First-principles data

formula & space group & system & theory & remark & result \\
\hline
Zn$_{3}$CdO$_{4}$ & R$\bar{3}$m & neutral $\mathrm{Zn_{Cd}}$, relative to the pure elements, supercell of 32 atoms & r²SCAN & - & ΔE$_{f}$ -0.45 eV \\
GeSi$_{11}$ & P31m & neutral $\mathrm{V_{Si}}$ (site 4 of 5), Ge-rich environment, 36 atoms per supercell & LAK & doubtful: it includes the strain energy of another functional's geometry & ΔE$_{f}$ 4.37 eV \\
Al$_{2}$InNiIr$_{2}$Ti$_{3}$ & Amm2 & - & HSE & - & density of electronic states g(E) within roughly 0.4 eV on either side of the Fermi level 0.157 states/eV per atom \\
CrAuF6 & R-3 & Ni substituting for Cr, 1 in 4 & r²SCAN+rVV10 & - & total spin magnetic moment of the cell 8 μB; largest local spin magnetic moment μ$_{spin}$ 1.910 μB \\
TaWVC$_{3}$ & P3m1 & (11$\bar{2}$0) slab, slab thickness = 6.1 Å & rev-vdW-DF2 & doubtful: it includes the strain energy of another functional's geometry & surface energy σ 3.23 J/m^2 \\
GaCuZr$_{4}$ & P4/mcc & - & r²SCAN & - & crystallographic density D$_{x}$ 6.975 g/cm³; average nearest-neighbor distance ⟨d$_{NN}$⟩ 2.770 Å; a-axis lattice constant 6.716 Å; c-axis lattice parameter 5.259 Å; avg. distance from Cu to its 10 NNs 2.798 Å \\
CuK$_{4}$RbSb$_{2}$ & R$\bar{3}$m & (11$\bar{2}$0) slab, slab thickness = 11.8 Å & r²SCAN+D4 & - & electron affinity 1.93 eV \\
MgKSbCl$_{6}$ & P312 & - & GGA-PBEsol & doubtful & reciprocal of the direction-averaged inverse hole effective mass 8.273 mₑ \\
L12 Pd$_{3}$Fe & Pm$\bar{3}$m & (311) slab, slab thickness = 4.6 Å & r²SCAN & - & density of electronic states g(E) within roughly 0.2 eV on either side of the Fermi level 0.490 states/eV per atom; largest local spin magnetic moment μ$_{spin}$ 3.611 μB \\
Ni$_{2}$RuW & P4/mmm & neutral $\mathrm{V_{W}}$, relative to the pure elements, supercell of 32 atoms & PET-OMat-S (machine-learned potential) & - & ΔE$_{f}$ 1.49 eV \\
Ni$_{2}$PtFe & I4/mmm & - & GGA-PBEsol & - & atomic volume 11.9 Å^3/atom \\
AlGa$_{3}$In$_{2}$Sb$_{6}$ & P$\bar{4}$m2 & $\mathrm{Ge_{Sb}}$ (site 1 of 3), substitution level 1/12 & MACE-MPA-0 (machine-learned potential) & - & substitutional energy 0.65 eV \\
Cd$_{2}$MgS$_{3}$ & Immm & - & r²SCAN+rVV10 & - & computed minimum vertical band gap 1.215 eV \\
PbAgLa & P6$_{3}$mc & (11$\bar{2}$0) slab, slab thickness = 4.9 Å & HISS+SOC & - & electron affinity 3.60 eV \\
TiHfSr$_{2}$Ba$_{2}$S$_{8}$ & Amm2 & - & HSE & - & ΔE$_{f}$ -1.98 eV/atom \\
InZnLa$_{2}$ & P4/mmm & neutral $\mathrm{V_{In}}$, relative to the pure elements, supercell of 32 atoms & r²SCAN+D3(BJ) & - & ΔE$_{f}$ 1.77 eV \\